Simulation summary

Bi on the Se site (site 3 of 4) in Ti₅CsSe₈ (space group C2/m) (sublattice concentration 1/16) was studied in BEEF-vdW (remark: doubtful: it includes the strain energy of another functional's geometry), where its substitution energy equals 2.5 eV.
Within r2SCAN+SOC, S on the P site in Pt₅TiP (space group P4/mmm) (sublattice concentration 1/4) is found to have a substitution energy of 2.0 eV.